Calculated properties

We ran r²SCAN on Ni4La2Sb2CN (C2/m, monoclinic) and found that its mean distance from N to its 2 nearest neighbours is 1.906 Å and its mean distance from C to its 2 nearest neighbours is 1.757 Å.